Computed values

We ran r2SCAN+rVV10//rev-vdW-DF2 on SiH2Cl2* → SiHCl2* + H* on Rh(211) (remark: the same calculation in rev-vdW-DF2 missed its lab check; it probably has a faster way to split; the saddle is mainly another motion than the bond's breaking; the slab's lower magnetic state isn't used; further bonds break past the saddle) and found that its Ea from the adsorbed reactant is 0.09 eV and its transition-state energy relative to the gas-phase reactant is -1.02 eV.

When the dissociation of adsorbed SiH3Br into adsorbed SiH3 and Br on the Si-terminated (111) surface of C54-phase TiSi2 with 17.6 preadsorbed Si atoms per nm² (1.36 nm² surface supercell) is calculated with rev-vdW-DF2 (remark: this method missed its lab check on clean surfaces' barriers; the surface itself rearranges; the layer rearranges into a lower form than its reference; the layer has a lower arrangement that the search missed; counts from the reactant's rearranged layer; the search may have missed a lower arrangement of the layer), the Ea from the adsorbed reactant is 0.30 eV and the reverse reaction barrier with respect to separately adsorbed products is 1.87 eV.